Computed values

Calculations on an O atom (bonded to 2 In and 1 Ga at 1.87 to 2.10 Å) in amorphous InGaZnO4 (cooled at 270 K/ps) (defect-free, quenched sample 3) with DFT (r2SCAN) (remark: such values missed their lab check; a learned potential made the glass) yield a ¹⁷O QCC (C_Q) of 5.99 MHz and a η (EFG) of 0.47.